Calculated properties

Q: What does SCAN+rVV10 give for substitutional Bi on the Re site in a sheet of F2ORe (on 1 of 8 sublattice sites)?
A: The E_vac − E_VBM is 7.14 eV.

Task: estimate the DFT-HSE06 result for the (11-20) facet of Al3As2InP2 in #160 (d_slab = 6.0 Å).
Answer: E_vac − E_VBM 5.89 eV

Task: estimate the optB88-vdW result for the (010) facet of AgBaSbSe3 in #11 (d_slab = 6.3 Å).
Answer: E_vac − E_VBM 4.48 eV

Task: estimate the DFT (LDA) result for the (010) facet of InN6Sc2Y3 in #65 (d_slab = 21.3 Å).
Answer: E_vac − E_VBM 3.47 eV

Q: What does DFT-HSE06 give for the (100) facet of α-Cl4Th (d_slab = 6.4 Å) (remark: doubtful: the cells may differ in a second way, such as a distortion that only some of them made, so their differences needn't come from the stated change)?
A: The E_vac − E_VBM is 9.17 eV.

Task: estimate the DFT-HSE06 result for the (010) surface of InAl2N3 in Cc (4.9 Å film).
Answer: E_vac − E_VBM 5.36 eV

Q: What does LDA+U give for the (110) facet of CrCs2F6Na in #225 (d_slab = 9.2 Å)?
A: The E_vac − E_VBM is 5.76 eV.

Q: What does DFT-PBEsol give for the (110) facet of ordered Hg0.5Zn0.5Se in #122 (d_slab = 8.3 Å)?
A: The E_vac − E_VBM is 5.52 eV.

Task: estimate the HSEsol+SOC result for the (110) facet of ordered GeS0.5Te0.5 in #11 (d_slab = 16.4 Å).
Answer: E_vac − E_VBM 5.09 eV

Task: estimate the TASK result for the (11-20) facet of F6Mg2Sr in #162 (d_slab = 5.2 Å).
Answer: E_vac − E_VBM 8.84 eV

Q: What does HISS give for the (010) surface of Cd3ZnSe3Te in Cm (6.4 Å film)?
A: The E_vac − E_VBM is 6.50 eV.

Task: estimate the N12 result for the (110) facet of F6GeSr in #225 (d_slab = 8.9 Å).
Answer: E_vac − E_VBM 7.84 eV

Task: estimate the DFT-r2SCAN result for a 2D sheet of InSb5Se4Te5 (remark: doubtful).
Answer: E_vac − E_VBM 5.15 eV

Q: What does r2SCAN+D3(BJ)-ATM give for the (010) facet of O3SiSr in #33 (d_slab = 11.3 Å)?
A: The E_vac − E_VBM is 5.67 eV.

Task: estimate the rev-vdW-DF2 result for a 2D sheet of ordered MoSe0.5S1.5 in #6 (number of layers: 1) (remark: doubtful).
Answer: E_vac − E_VBM 6.17 eV

Task: estimate the LAK result for the (100) facet of O2Te in #46 (d_slab = 10.4 Å) (remark: doubtful: the cells may differ in a second way, such as a distortion that only some of them made, so their differences needn't come from the stated change).
Answer: E_vac − E_VBM 6.98 eV

Task: estimate the r2SCAN+D3(BJ) result for the (001) facet of Mg3MoN4 in #12 (d_slab = 12.1 Å).
Answer: E_vac − E_VBM 4.25 eV

Task: estimate the r2SCAN+D3(BJ) result for a 2D sheet of S2SnZn in #8 (number of layers: 1) (remark: doubtful).
Answer: E_vac − E_VBM 6.14 eV

Q: What does DFT-HSE06 give for the (010) facet of Cl3Li2Tl in #71 (d_slab = 7.7 Å)?
A: The E_vac − E_VBM is 6.98 eV.

Q: What does DFT (LDA) give for a sheet of ZnBr2?
A: The E_vac − E_VBM is 7.04 eV.

Task: estimate the DFT-r2SCAN result for the (010) facet of F6InTiTl in #8 (d_slab = 12.1 Å).
Answer: E_vac − E_VBM 6.65 eV

Task: estimate the HSEsol+SOC result for a 2D sheet of Hf4S8Te2Zr.
Answer: E_vac − E_VBM 5.52 eV

Task: estimate the HISS+SOC result for the (010) facet of ordered CdS0.75Te0.25 in #8 (d_slab = 4.2 Å).
Answer: E_vac − E_VBM 6.74 eV

Task: estimate the HSE06+D3(BJ) result for a 2D sheet of I3Np in #63 (number of layers: 1).
Answer: E_vac − E_VBM 6.48 eV

Task: estimate the HSEsol result for the (001) facet of AlN7Sc6 in #12 (d_slab = 13.8 Å).
Answer: E_vac − E_VBM 4.21 eV

Q: What does LAK give for the (001) facet of CdPb2S3 in #71 (d_slab = 12.1 Å)?
A: The E_vac − E_VBM is 4.78 eV.

Task: estimate the r2SCAN+D3(BJ)-ATM result for the (010) facet of GeO4Sr2 in #70 (d_slab = 5.2 Å).
Answer: E_vac − E_VBM 5.70 eV

Task: estimate the TM result for a film with its surfaces parallel to the (10-11) planes of Li2Na2PbSb2 (~8 Å thick, indexed on the ordered crystal's axes, outermost Li replaced by In).
Answer: E_vac − E_VBM 4.21 eV

Task: estimate the DFT-PBEsol result for the (100) surface of Ca2SnS4 in Pbam (10.6 Å film).
Answer: E_vac − E_VBM 5.41 eV

Task: estimate the DFT-PBEsol result for the (11-20) facet of SeZn in #160 (d_slab = 8.0 Å).
Answer: E_vac − E_VBM 5.77 eV
In the lab, SeZn (F-43m) shows an ionisation energy of 6.82 eV (vacuum-cleaved surface).

Q: What does DFT-r2SCAN give for the (010) facet of CaF6Mn in #12 (d_slab = 14.3 Å)?
A: The E_vac − E_VBM is 8.11 eV.

Q: What does GAM give for the (100) facet of ordered InAs0.2Sb0.8 in #82 (d_slab = 10.2 Å) (remark: doubtful: the cells may differ in a second way, such as a distortion that only some of them made, so their differences needn't come from the stated change)?
A: The E_vac − E_VBM is 4.63 eV.